GdScS₃ (Pnma, #62) by r²SCAN+rVV10 => density 4.65 g/cm^3, energy relative to the most stable decomposition products -10 meV/atom, cohesive energy of the solid 5.86 eV/atom
RbFeF6 (R-3) by r²SCAN+U => density 3.58 g/cm^3, energy relative to the most stable decomposition products -75 meV/atom
NaCl-type barium telluride by r²SCAN => density 4.99 g/cm^3, energy relative to the most stable decomposition products -311 meV/atom, cohesive energy of the solid 4.27 eV/atom; vs measured: density = 5.13 g/cm³ (298 K), cohesive energy = 707 kJ/mol (heats of formation)
Ag₆V₂F₉ (C2/c, #15) by r²SCAN+U => density 6.40 g/cm^3, energy relative to the most stable decomposition products 35 meV/atom, D(E_F) 0.22 per eV per atom
Na₃ScZrSe₅ (Cm, #8) by vdW-DF3-opt2 => density 4.33 g/cm^3
germanium nitride (Cmmm, #65) by r²SCAN => density 6.30 g/cm^3, energy relative to the most stable decomposition products 229 meV/atom, cohesive energy of the solid 4.33 eV/atom; vs measured: Ge3N4 (phase not stated): density = 5.2 g/cm³
Fe₅Ti₉O₂₆ (P1̄, #2) by r²SCAN+U => density 4.48 g/cm^3, energy relative to the most stable decomposition products 46 meV/atom
perovskite YVO₃ (Pnma, #62) by HSE => density 5.58 g/cm^3
Mg₄Sb₂O₉ (P3̄c1, #165) by r²SCAN => density 4.98 g/cm^3, energy relative to the most stable decomposition products -13 meV/atom, cohesive energy of the solid 4.87 eV/atom
theta-CuGa₂ by r²SCAN => density 7.39 g/cm^3, energy relative to the most stable decomposition products 20 meV/atom, D(E_F) 0.24 per eV per atom
Rb2TlIn2 (I4/mmm) by r²SCAN+rVV10 => density 5.44 g/cm^3, cohesive energy of the solid 2.11 eV/atom
NaCaMnO₄ (Fdd2, #43) by r²SCAN => density 3.16 g/cm^3, energy relative to the most stable decomposition products 9 meV/atom, cohesive energy of the solid 4.81 eV/atom
MnPtO₃ (R3̄, #148) by r²SCAN+rVV10 => density 8.84 g/cm^3, energy relative to the most stable decomposition products 248 meV/atom, cohesive energy of the solid 4.83 eV/atom
ordered Ba₀.₅Ca₀.₅Ga₂O₄ (Imm2, #44) by r²SCAN => density 4.97 g/cm^3, energy relative to the most stable decomposition products -9 meV/atom, cohesive energy of the solid 5.20 eV/atom
KBaAs (P4/nmm) by r²SCAN+rVV10 => density 4.04 g/cm^3, energy relative to the most stable decomposition products 51 meV/atom, cohesive energy of the solid 3.03 eV/atom
thiospinel CuTi2S4 (Fd-3m) by r²SCAN => density 3.84 g/cm^3, cohesive energy of the solid 4.94 eV/atom, D(E_F) 0.457 per eV per atom
KAg₂F₄ (I4/mmm, #139) by r²SCAN => density 4.64 g/cm^3, energy relative to the most stable decomposition products 65 meV/atom, cohesive energy of the solid 3.17 eV/atom, D(E_F) 0.18 per eV per atom
LaLuTeSe₂ (Cmcm, #63) by r²SCAN => density 6.80 g/cm^3, cohesive energy of the solid 5.13 eV/atom
LiBO2 (I-42d) by r²SCAN => density 2.90 g/cm^3, cohesive energy of the solid 5.92 eV/atom; vs measured: LiBO2 (phase not stated): density = 2.18 g/cm³ (298 K, monoclinic)
yttrium oxytungstate (P2₁2₁2₁, #19), treated as non-magnetic by r²SCAN => density 6.29 g/cm^3, cohesive energy of the solid 7.00 eV/atom; vs measured: Y2WO6 (P21/m): density = 6630 kg/m³
Rb2NaVCl6 (Fm-3m) by r²SCAN+rVV10 => density 2.95 g/cm^3, energy relative to the most stable decomposition products -6 meV/atom, cohesive energy of the solid 3.65 eV/atom
LiAg₂DyCl₆ (R3, #146) by r²SCAN+rVV10 => density 4.27 g/cm^3, energy relative to the most stable decomposition products 26 meV/atom
Li₂Fe₂MoO₅ (P2₁, #4) by r²SCAN+U => density 5.12 g/cm^3, energy relative to the most stable decomposition products 32 meV/atom
NaGeON (Pca21) by r²SCAN => density 4.03 g/cm^3, energy relative to the most stable decomposition products -38 meV/atom, cohesive energy of the solid 4.33 eV/atom
NaBa₂AsTe (P4/nmm, #129) by r²SCAN+rVV10 => density 4.72 g/cm^3, cohesive energy of the solid 3.67 eV/atom
BiNiReO₆ (P1̄, #2) by r²SCAN+U => density 6.62 g/cm^3, energy relative to the most stable decomposition products 61 meV/atom
ThI2Cl2 (I41md) by r²SCAN+rVV10 => density 5.48 g/cm^3, cohesive energy of the solid 4.28 eV/atom
NdFeNi₃B (P6/mmm, #191) by r²SCAN => density 8.24 g/cm^3, energy relative to the most stable decomposition products 63 meV/atom, D(E_F) 0.56 per eV per atom
Li6Cd3As4 (P-42m) by r²SCAN => density 4.67 g/cm^3, energy relative to the most stable decomposition products 152 meV/atom, cohesive energy of the solid 2.37 eV/atom
PdPb₃ (Cmce, #64) by r²SCAN => density 11.57 g/cm^3, energy relative to the most stable decomposition products 0 meV/atom, cohesive energy of the solid 3.32 eV/atom, D(E_F) 0.43 per eV per atom
RbAlSiO4 (P63) by r²SCAN => density 3.21 g/cm^3, energy relative to the most stable decomposition products -45 meV/atom, cohesive energy of the solid 5.93 eV/atom; vs measured: RbAlSiO4 (Pna21): density = 3.14 g/cm³
fergusonite LuNbO4 (C2/c) by r²SCAN => density 7.74 g/cm^3, energy relative to the most stable decomposition products -105 meV/atom, cohesive energy of the solid 7.11 eV/atom